Crystal	Symmetry	Case	Method	b* color value (+ yellow, − blue)	Metric chroma (C*)	Fraction of incident solar radiation absorbed by a flat surface [%]	Luminous transmittance in daylight (10 nm film) [%]	Width of the energy window where the principal components of Re ε differ in sign [eV]	633 nm reflectivity contrast between light polarizations [points]
Y₃C₃SCl	C2/m	wavelength: 633, thickness: 10	r2SCAN+rVV10	3	4	47	81	1.59	72
Li₆Cd₅	Ibam	wavelength: 633, thickness: 10	PBEsol	4	4	21	32	0.00	11